According to r²SCAN, a sheet of MoTe2 (two layers, parallel, Te over Te) has a CBM depth below vacuum of 3.84 eV.
According to vdW-DF-cx, a sheet of Bi2SeTe2 (two layers, turned 180°, Te over Se) (remark: doubtful) has a CBM depth below vacuum of 4.51 eV.
At the DFT-LDA level, a free-standing 2D crystal of molybdenum disulphide (MoS₂) shows a CBM depth below vacuum of 4.30 eV.
At the PBE0@PBE level, a free-standing 2D crystal of Bi₂Se₂Te (parallel-stacked bilayer, Se on top of Bi) shows a CBM depth below vacuum of 4.26 eV.
At the r2SCAN+D3(BJ) level, a free-standing 2D crystal of WSTe (bilayer, one layer rotated by 180°, S at the hollow site) (remark: doubtful) shows a CBM depth below vacuum of 3.08 eV.
At the optB88-vdW level, a free-standing 2D crystal of InGaSeTe (bilayer, one layer rotated by 180°, Te at the hollow site) (remark: doubtful) shows a CBM depth below vacuum of 4.94 eV.
According to PBE0@PBE, a free-standing 2D crystal of SnBiSbS₄ (bilayer, 180° twist, S on top of S) (remark: doubtful) has a CBM depth below vacuum of 4.75 eV.
According to GGA-PBEsol, a free-standing 2D crystal of molybdenum diselenide (MoSe₂) (bilayer, one layer rotated by 180°, Se at the hollow site) has a CBM depth below vacuum of 3.96 eV.
At the TPSS level, a free-standing 2D crystal of bismuth(III) selenide (Bi₂Se₃) (180°-twisted bilayer, Se-on-Bi stacking) shows a CBM depth below vacuum of 5.05 eV.
According to HSE, a sheet of BiSbSTe2 (two layers, turned 180°, Te over Te) (remark: doubtful) has a CBM depth below vacuum of 4.16 eV.
At the PBE+D3(BJ) level, a free-standing 2D crystal of BiInSeTe₂ (parallel-stacked bilayer, Te on top of In) (remark: doubtful) shows a CBM depth below vacuum of 5.20 eV.
At the revPBE+D3(BJ) level, a sheet of Zn2PBr (two layers, turned 180°, Br over Zn) (remark: doubtful) shows a CBM depth below vacuum of 3.77 eV.
At the PBE+D3(BJ) level, a free-standing 2D crystal of InGaTe₂ (180°-twisted bilayer, Te-on-Ga stacking) (remark: doubtful) shows a CBM depth below vacuum of 4.07 eV.
At the HSEsol level, a sheet of BiSbSe2Te (remark: doubtful) shows a CBM depth below vacuum of 4.69 eV.
At the HSE06@PBE level, a free-standing 2D crystal of ZrSSe (180°-twisted bilayer, S-on-Zr stacking) (remark: doubtful) shows a CBM depth below vacuum of 4.84 eV.
At the r2SCAN+D3(BJ) level, a sheet of SiSSe (two layers, parallel, Se over S) (remark: doubtful) shows a CBM depth below vacuum of 5.58 eV.
According to PBE+D3(BJ), a free-standing 2D crystal of antimony triselenide (Sb₂Se₃) (bilayer, parallel stacking, Se above subsurface Se) has a CBM depth below vacuum of 4.90 eV.
According to r2SCAN+rVV10, a free-standing 2D crystal of BiSbSeTe₂ (bilayer, parallel stacking, Te over Te) (remark: doubtful) has a CBM depth below vacuum of 4.30 eV.
At the SCAN level, a free-standing 2D crystal of tungsten disulfide (WS₂) (180°-twisted bilayer, S-on-W stacking) shows a CBM depth below vacuum of 3.97 eV.
According to rev-vdW-DF2, a free-standing 2D crystal of tin diselenide (SnSe₂) (parallel-stacked bilayer, Se on top of Sn) has a CBM depth below vacuum of 5.72 eV.
At the r2SCAN+D3(BJ) level, a free-standing 2D crystal of InGaS₂ (remark: doubtful) shows a CBM depth below vacuum of 4.02 eV.
At the DFT-LDA level, a free-standing 2D crystal of PbBi₂Te₄ (bilayer, parallel stacking, Te above subsurface Te) shows a CBM depth below vacuum of 4.74 eV.
At the HSE level, a free-standing 2D crystal of PbHgTe₂ (parallel-stacked bilayer, Te on top of Hg) (remark: doubtful) shows a CBM depth below vacuum of 4.50 eV.
According to r2SCAN+D3(BJ), a free-standing 2D crystal of indium monosulfide (InS) (bilayer, one layer rotated by 180°, S at the hollow site) has a CBM depth below vacuum of 4.61 eV.
At the PBE+D3(BJ) level, a free-standing 2D crystal of tin disulfide (SnS₂) shows a CBM depth below vacuum of 5.19 eV.
At the PBE+D3(BJ) level, a free-standing 2D crystal of cadmium fluoride (CdF₂) (180°-twisted bilayer, F-on-Cd stacking) (remark: doubtful) shows a CBM depth below vacuum of 5.22 eV.
At the vdW-DF-cx level, a free-standing 2D crystal of gallium selenide (GaSe) shows a CBM depth below vacuum of 3.71 eV.
According to HSE, a free-standing 2D crystal of boron phosphide (BP) (bilayer, parallel stacking, B over B) has a CBM depth below vacuum of 4.35 eV.
At the r2SCAN+D3(BJ) level, a free-standing 2D crystal of SnSSe (180°-twisted bilayer, Se-on-S stacking) (remark: doubtful) shows a CBM depth below vacuum of 5.73 eV.
At the rSCAN level, a free-standing 2D crystal of zirconium disulfide (ZrS₂) (bilayer, parallel stacking, S over S) shows a CBM depth below vacuum of 5.46 eV.
At the PBE+D3(BJ) level, a free-standing 2D crystal of titanium diselenide (TiSe₂) shows a CBM depth below vacuum of 5.56 eV.
According to HSE, a free-standing 2D crystal of WSSe (remark: doubtful) has a CBM depth below vacuum of 3.77 eV.